Simulation summary

## (110)-oriented La5CS4 surface in I4/m, no. 87, 19.3-Å-thick slab
HSE06 results
density of states within about 0.2 eV of the Fermi level: 0.346 states/eV per atom

## PtSi, (110)-oriented film, roughly 8 angstroms thick
HISS results
density of states within about 0.2 eV of the Fermi level: 0.204 states/eV per atom

## Ca2La3Ir2 in C2/m, no. 12
r²SCAN results
density of states within about 0.2 eV of the Fermi level: 0.757 states/eV per atom

## YZrCu2Ga2 in P-6m2, (11-20) surface, 6.4 Å film
PBEsol results
density of states within about 0.2 eV of the Fermi level: 0.980 states/eV per atom

## ScMo5 in Cmmm, (010) surface, 9.6 Å film
HSE06 results
density of states within about 0.2 eV of the Fermi level: 1.116 states/eV per atom

## CaIr2GaSi in P4/nmm, no. 129
r²SCAN results
density of states within about 0.2 eV of the Fermi level: 0.299 states/eV per atom

## YPt5Al2 in I4/mmm, no. 139
HISS results
density of states within about 0.2 eV of the Fermi level: 0.155 states/eV per atom

## (0001)-oriented Sc4Rh2Ga surface in R-3m, no. 166, 14.5-Å-thick slab
LDA results
density of states within about 0.2 eV of the Fermi level: 0.675 states/eV per atom

## PdGa3 in Cmcm, (100) surface, 6.8 Å film
PBEsol results
remark: doubtful
density of states within about 0.2 eV of the Fermi level: 0.296 states/eV per atom

## (010)-oriented VNbO4 surface in Pbcn, no. 60, 5.7-Å-thick slab
WC results
density of states within about 0.2 eV of the Fermi level: 0.319 states/eV per atom
spin polarisation near the Fermi level: 97.20 %
largest spin moment on one atom: 1.694 μB

## (010)-oriented Sr2Ag2Ge surface in C2/c, no. 15, 8.9-Å-thick slab
PBEsol results
density of states within about 0.2 eV of the Fermi level: 0.458 states/eV per atom

## (101)-oriented ZrTa2Al4 surface in I4/mmm, no. 139, 12.6-Å-thick slab
r²SCAN+SOC results
density of states within about 0.2 eV of the Fermi level: 0.492 states/eV per atom

## SrLaCo in Cmcm, no. 63
r²SCAN results
density of states within about 0.2 eV of the Fermi level: 1.065 states/eV per atom

## ZrS, (100) film, about 9 Å thick, with Se for the outermost S
TM results
density of states within about 0.2 eV of the Fermi level: 0.722 states/eV per atom

## WFePt2 in I4/mmm, no. 139
vdW-DF-C09 results
density of states within about 0.2 eV of the Fermi level: 0.843 states/eV per atom
mean Fermi velocity: 3.230 10⁵ m/s
spin polarisation near the Fermi level: -26.74 %
largest spin moment on one atom: 2.131 μB

## Ti4CrN5 in I4/mmm, no. 139
HSE06 results
remark: not the ground state
density of states within about 0.2 eV of the Fermi level: 0.274 states/eV per atom
spin polarisation near the Fermi level: -16.96 %
largest spin moment on one atom: 2.511 μB

## (100)-oriented Au8Al surface in C2/m, no. 12, 17.6-Å-thick slab
HSE06 results
density of states within about 0.2 eV of the Fermi level: 0.236 states/eV per atom

## VPd in P4/nmm, no. 129
LDA results
density of states within about 0.2 eV of the Fermi level: 1.042 states/eV per atom

## LiMgPdSn in F-43m, (110) surface, 4.5 Å film
LDA results
density of states within about 0.2 eV of the Fermi level: 0.451 states/eV per atom

## PtPd5Ag4 in P4/mmm, (110) surface, 7.9 Å film
HSE06 results
density of states within about 0.2 eV of the Fermi level: 0.422 states/eV per atom

## NiCu in C2/m, no. 12
vdW-DF-cx results
density of states within about 0.2 eV of the Fermi level: 1.157 states/eV per atom
mean Fermi velocity: 2.207 10⁵ m/s
spin polarisation near the Fermi level: -44.47 %
largest spin moment on one atom: 0.239 μB

## (100)-oriented Hf2MoPtSi2 surface in Pmn21, no. 31, 11.1-Å-thick slab
HSE06 results
density of states within about 0.2 eV of the Fermi level: 0.369 states/eV per atom

## (010)-oriented IrCo5Al6 surface in Cmmm, no. 65, 6.1-Å-thick slab
vdW-DF-cx results
density of states within about 0.2 eV of the Fermi level: 0.855 states/eV per atom

## Fe4Rh5Zn in P4/mmm, no. 123
HISS results
density of states within about 0.2 eV of the Fermi level: 0.206 states/eV per atom
spin polarisation near the Fermi level: -17.17 %
largest spin moment on one atom: 3.754 μB